PtPd2 (space group P-3m1, #164), +2% biaxial strain in the (0001) plane | DFT-HSE06 (remark: without LO-TO splitting) | highest-frequency Γ mode without LO–TO splitting: 196 cm^-1